Calculated properties

bare Mo(110) versus amorphous SiO2 with 4.1 OH per nm², initial uptake of HfCl4 after the inhibitor butanal (100 Pa; a full layer wherever it stays), precursor at 10 Pa; transition-state theory on rev-vdW-DF2//r²SCAN+rVV10 (no better than guessing on published processes) (remark: this method missed its lab check on sticking probabilities; first steps on ideal surfaces, not a film's selectivity; one patch of a glass that a learned potential made; the limits are for a further step that takes 1 s or no time; the slab has a lower form; this approach missed its lab check on selectivity; uptake on Mo(110) may be too high); lower limit of log10 of the uptake rate on Mo(110) over that on SiO2 (150 °C): -23.9; lower limit of log10 of the uptake rate on Mo(110) over that on SiO2 (250 °C): -22.1; lower limit of log10 of the uptake rate on Mo(110) over that on SiO2 (350 °C): -20.6; upper limit of log10 of the uptake rate on Mo(110) over that on SiO2 (150 °C): -11.6; upper limit of log10 of the uptake rate on Mo(110) over that on SiO2 (250 °C): -9.8; upper limit of log10 of the uptake rate on Mo(110) over that on SiO2 (350 °C): -8.1